DFT results

AlN, As-on-Al substitution (AsAl), N↑ − N↓ equivalent to 1 μB at q = +1 and 0 μB at q = 0; HISS + one-dimensional multiphonon theory with HSE06 coupling (remark: one charge is never the lowest (negative U); one vibration describes it poorly; depends on where the coupling is taken; such values missed their lab check badly, and real capture can be far faster); direct multiphonon capture cross-section at 300 K (hole capture at charge 0): 9.9e-22 cm²
TaN (space group P-6m2), La migration by the vacancy mechanism, on Ta's site, paired with a vacancy of Ta; r2SCAN (remark: a structure wasn't relaxed in its final electronic state); Bader charge of La (in the lowest state): 1.42 e; magnetic moment of La (in the lowest state): 0 μB; relaxation volume (in the lowest state): 6.8 Å³; shortest La-N distance (in the lowest state): 2.32 Å
layered hexagonal (held flat) GaN with Ca on 4.17% of the cation sites and Sn on 4.17% of the cation sites, stress-free, one quasi-random Ga44Ca2Sn2N48 cell; r2SCAN+rVV10 (remark: not checked against measurements); lattice constant a: 3.347 Å; lattice constant c: 4.700 Å
beta-Si3N4 (space group P63/m), Al on Si's site next to interstitial H, net spin 1 μB at charge -1 and 0 μB at charge -2; DD-r2SCAN + one-dimensional multiphonon theory with HSE06 coupling (remark: one charge is never the lowest (negative U); it has rearranged away from the named sites; the pair isn't bound at some charges; one vibration describes it poorly; from an extrapolated curve; other routes probably dominate; depends on where the coupling is taken; such values missed their lab check badly, and real capture can be far faster); direct multiphonon capture cross-section at 300 K (hole capture at charge -2): 1.3e-17 cm²
α-Al2O3, Zr-on-Al substitution complexed with a Zr-on-Al substitution (ZrAl–ZrAl), charge +1, spin 1/2, about D3 symmetry, nucleus: O with 3 Al at 1.85 to 2.00 Å and 1 Zr at 2.02 Å, 2.02 Å from the atom with the most spin, mean of 6 alike; r2SCAN on HSE06 geometries (remark: the sign means little, as η is near 1); quadrupole coupling eQVzz/h of ¹⁷O: 2.47 MHz
HfO2 (space group Pca21), La on Hf's site next to Ta on Hf's site, charge -1, spin 1/2, about C1 symmetry, nucleus: Hf with 7 O at 2.04 to 2.23 Å, 3.5 Å from the atom with the most spin; PBEsol on HSE06 geometries (remark: hardly checked against measurements for such a metal; the electron may be partly the host's own; the isotropic part lacks core polarization); isotropic ¹⁷⁷Hf hyperfine coupling a: 17.0 MHz; axial ¹⁷⁷Hf hyperfine coupling b (A∥ = a + 2b): -0.50 MHz
rutile GeO2 (P42/mnm) with F on 3.12% of the O sites (2.2×10²¹ cm⁻³), periodic array of neutral dopants, at the undoped r2SCAN lattice, no spin-orbit coupling; r2SCAN (remark: the same calculation in HSE06 missed its lab check); theoretical change in the band gap (undoped host with as many electrons in jellium): 0.002 eV; rise of the absorption edge (undoped host with as many electrons in jellium): 1.876 eV; optical effective mass (undoped host with as many electrons in jellium): 0.556 m_e; unscreened plasma energy (undoped host with as many electrons in jellium): 2.36 eV
ZrSiO4 (space group I41/amd), N on O's site next to a vacancy of O, charge +2, spin 1/2, about Cs symmetry, nucleus: Si with 3 O at 1.63 Å and 1 N at 1.77 Å, 1.77 Å from the atom with the most spin; r2SCAN on HSE06 geometries; net spin on the atom (in its Voronoi cell): 0.009 electrons
amorphous LaAlO3, reaction Al-O + HCl → Al-Cl + H-O of one molecule with one Al-O bond, at one 1.76 Å bond picked as typical, with the attacked Al bonded to 4 O, and the leaving O to 2 Al and 1 La at angles of 120° and 134° to the bond, in the product; r2SCAN+rVV10 (remark: a learned potential made the glass; other bonds change too; the molecule falls apart with no barrier; the attacked bond doesn't fully break); Bader charge of the attacked Al: 2.47 e; Bader charge of the leaving O: -1.51 e; Bader charge of the molecule's Cl: -0.82 e; Bader charge of the transferred H: 0.64 e
glassy InGaZnO4, Ga atom (neighbours O at 1.80, 1.82, 1.86 and 1.89 Å; nearest metal Zn at 2.90 Å; 3.65 Å from the defect) at interstitial H (charge +1; as a hydroxyl; nearest metals Ga at 2.6 Å, In at 2.7 Å, In at 2.7 Å, Ga at 3.0 Å and Zn at 3.4 Å); r2SCAN ΔSCF (remark: not checked against measurements; a learned potential made the glass; includes a lasting rearrangement of the glass; without the cell's charged background, about 0.2 eV higher per unit of positive charge); core-level Ga 2p binding-energy shift (relative to its element's mean in the defect-free film): -0.08 eV
grain boundary diffusion of C along the Σ3(111)[1-10] symmetric tilt boundary of fcc Ir; RPBE (remark: the same calculation in r2SCAN missed its lab check); energy of the substitutional C above the most stable state of C there: 0.41 eV; energy of the interstitial C above the most stable state of C there: 0.00 eV
a-InGaZnO (In:Ga:Zn = 1:2:1), O atom (bonded to 1 In, 1 Ga and 2 Zn; 3.82 Å from the defect) at interstitial H (charge +1; as a hydroxyl; nearest metals Zn at 2.2 Å, Zn at 2.6 Å, Ga at 2.7 Å, Ga at 2.8 Å and In at 2.9 Å); HSE06 on r2SCAN geometries (remark: such values missed their lab check; a learned potential made the glass); quadrupole coupling C_Q of ¹⁷O: 1.37 MHz
intermediate of the gas-phase ligand exchange MoCp2Cl2 + AlCl3 → MoCpCl3 + AlCpCl2, singlet state, old and new bonds both present; ωB97X-D3(BJ) (remark: spin-contaminated); Mo-C distance (bond that the reaction breaks): 2.38 Å; Mo-C Mayer bond order (bond that the reaction breaks): 0.77; Al-Cl distance (bond that the reaction breaks): 2.19 Å; Al-Cl Mayer bond order (bond that the reaction breaks): 0.82; Mo-Cl distance (bond that the reaction forms): 2.51 Å; Mo-Cl Mayer bond order (bond that the reaction forms): 0.60
rutile (O2Ti), Os-on-Ti substitution (OsTi), N↑ − N↓ equivalent to 1 μB at q = -1 and 0 μB at q = -2; HSE06 (remark: the spin is unsure; depends on the cell's size; the host also self-traps holes; such energies were too low in their lab check); vertical emission energy if radiative (hole capture at charge -2): 2.54 eV
aqueous cleavage of the Si-Sb bond of Si(OH)3-SbH2 (a cluster model of antimony-doped silicon) by F⁻, explicit solvation by 3 further H2O, 1 mol dm⁻³ etchant, by an associative mechanism; ωB97M-V/C-PCM//B3LYP-D4 (remark: this method missed its lab check; the change with temperature is unreliable); log10 of the Eyring rate per bond in s⁻¹ (80 °C, 1 mol/L of etchant): 6.3
a bilayer of BiTeCl (Te-Bi-Cl from the bottom) in AbC BaC stacking, sites lettered from the bottom, anions in capitals; optB86b-vdW (remark: not checked against measurements); electrostatic potential step (vacuum above minus below): -1920.2 mV; interlayer shear mode of rigid layers: 14.1 cm-1; interlayer breathing mode of rigid layers: 22.8 cm-1